DFT results

CaPtGe [P2₁3]
functional: PBEsol
mass density: 7.71 g/cm3
energy relative to competing phases: 86 meV/atom
electronic DOS g(EF): 0.208 per eV per atom

In7SnO12 [R-3]
functional: r2SCAN
mass density: 7.17 g/cm3
energy relative to competing phases: 49 meV/atom
E_coh per atom: 4.49 eV/atom
electronic DOS g(EF): 0.05 per eV per atom

Dy₂GeSe [C2/c]
functional: r2SCAN
mass density: 8.00 g/cm3
energy relative to competing phases: -26 meV/atom
electronic DOS g(EF): 0.11 per eV per atom

SrAs [P6̄2m]
functional: r2SCAN
mass density: 4.36 g/cm3
energy relative to competing phases: -31 meV/atom
E_coh per atom: 3.62 eV/atom

weberite-type Y₃TaO₇ [C222₁]
functional: r2SCAN
mass density: 6.35 g/cm3
energy relative to competing phases: -13 meV/atom
E_coh per atom: 7.35 eV/atom

Al₄GeO₈ [P4̄m2]
functional: r2SCAN
mass density: 4.27 g/cm3
E_coh per atom: 6.10 eV/atom
lab value: Al4GeO8 (phase not stated): density 3.63 g/cm³

calcite LuBO3 [R-3c]
functional: r2SCAN
mass density: 6.89 g/cm3
energy relative to competing phases: 13 meV/atom
E_coh per atom: 7.13 eV/atom
lab value: LuBO3 (phase not stated): density 6.9 g/cm³

In₇HfO₁₂ [R3̄]
functional: r2SCAN
mass density: 7.29 g/cm3
energy relative to competing phases: 89 meV/atom
E_coh per atom: 4.89 eV/atom
electronic DOS g(EF): 0.06 per eV per atom

fcc niobium dihydride
functional: r2SCAN
mass density: 6.71 g/cm3
E_coh per atom: 3.97 eV/atom
electronic DOS g(EF): 0.311 per eV per atom
lab value: cohesive energy 4.13 eV per atom

ScRu₂Ge [Fm3̄m]
functional: r2SCAN
mass density: 9.07 g/cm3
energy relative to competing phases: 81 meV/atom
E_coh per atom: 5.68 eV/atom
electronic DOS g(EF): 0.87 per eV per atom

LiScTi₂O₆ [Pmc2₁]
functional: r2SCAN
mass density: 3.99 g/cm3
energy relative to competing phases: -7 meV/atom
E_coh per atom: 6.53 eV/atom

BeSiO₃ [R3̄c]
functional: r2SCAN
mass density: 3.88 g/cm3
energy relative to competing phases: 268 meV/atom
E_coh per atom: 6.14 eV/atom

LaBi5O9 [Cm]
functional: r²SCAN+rVV10
mass density: 8.89 g/cm3
energy relative to competing phases: 73 meV/atom
E_coh per atom: 4.54 eV/atom

monoclinic LiVO3 [C2/c]
functional: r2SCAN
mass density: 3.03 g/cm3
E_coh per atom: 5.48 eV/atom
lab value: density 3.0005 g/cm³ (monoclinic)

YWB₄ [P6/mmm]
functional: r2SCAN
mass density: 8.72 g/cm3
energy relative to competing phases: 156 meV/atom
E_coh per atom: 6.62 eV/atom
electronic DOS g(EF): 0.24 per eV per atom

Mo₃NiB₃ [Cmcm]
functional: r2SCAN
mass density: 8.78 g/cm3
energy relative to competing phases: -3 meV/atom
E_coh per atom: 6.24 eV/atom
electronic DOS g(EF): 0.35 per eV per atom

CoBe3Al2 [P63/mmc]
functional: PBEsol
mass density: 3.76 g/cm3
energy relative to competing phases: 77 meV/atom
electronic DOS g(EF): 0.27 per eV per atom

LiZr₄C₄O [I4/mmm]
functional: r2SCAN
mass density: 5.79 g/cm3
E_coh per atom: 6.91 eV/atom
electronic DOS g(EF): 0.364 per eV per atom

Zn2GeP2Te [I-4m2]
functional: r²SCAN+rVV10
mass density: 4.89 g/cm3
energy relative to competing phases: 66 meV/atom
E_coh per atom: 3.14 eV/atom

monoclinic tungsten dioxide
functional: r2SCAN
mass density: 10.77 g/cm3
energy relative to competing phases: 7 meV/atom
E_coh per atom: 6.63 eV/atom
electronic DOS g(EF): 0.13 per eV per atom
lab value: density 10.82 g/cm³ (MoO2 type, monoclinic, X-ray), cohesive energy 6.6854 eV per atom (monoclinic, 0 K)

Nb₈V₂Tc₄O₇ [P4/mmm]
functional: r2SCAN
mass density: 8.15 g/cm3
energy relative to competing phases: 135 meV/atom
E_coh per atom: 6.54 eV/atom
electronic DOS g(EF): 0.49 per eV per atom

Li₂In₂AlGe₂As [Cc]
functional: r2SCAN
mass density: 4.72 g/cm3
energy relative to competing phases: 51 meV/atom
E_coh per atom: 3.12 eV/atom

K₂NaPO₄ [Pnma]
functional: r2SCAN
mass density: 2.70 g/cm3
energy relative to competing phases: -8 meV/atom
E_coh per atom: 4.59 eV/atom

LiScNiGa [F-43m]
functional: r2SCAN
mass density: 5.29 g/cm3
energy relative to competing phases: 26 meV/atom
E_coh per atom: 3.76 eV/atom
electronic DOS g(EF): 0.82 per eV per atom

HfTaCN [R3m]
functional: r2SCAN
mass density: 14.01 g/cm3
E_coh per atom: 7.93 eV/atom
electronic DOS g(EF): 0.285 per eV per atom

silver aluminate [Pna2₁]
functional: r2SCAN
mass density: 5.44 g/cm3
energy relative to competing phases: 83 meV/atom
E_coh per atom: 5.13 eV/atom

Zr₉S₂ [P2₁/c]
functional: r2SCAN
mass density: 6.48 g/cm3
energy relative to competing phases: 77 meV/atom
E_coh per atom: 5.80 eV/atom
electronic DOS g(EF): 0.99 per eV per atom

CaSc₄O₆ [C2/m]
functional: r2SCAN
mass density: 3.96 g/cm3
E_coh per atom: 6.59 eV/atom
electronic DOS g(EF): 0.33 per eV per atom

TiNbO₃N [P1]
functional: r2SCAN
mass density: 5.48 g/cm3
E_coh per atom: 6.67 eV/atom

AcCd₂ [Imma]
functional: r2SCAN
mass density: 8.46 g/cm3
E_coh per atom: 2.28 eV/atom
electronic DOS g(EF): 0.941 per eV per atom

ordered Mg₀.₅Zn₀.₅AlSbTe [Pmn2₁]
functional: r2SCAN
mass density: 4.41 g/cm3
energy relative to competing phases: 13 meV/atom
E_coh per atom: 3.03 eV/atom

chalcopyrite cadmium silicon arsenide
functional: r2SCAN
mass density: 5.03 g/cm3
energy relative to competing phases: -48 meV/atom
E_coh per atom: 3.07 eV/atom
lab value: density 5.12 g/cm³ (chalcopyrite, 298 K, X-ray)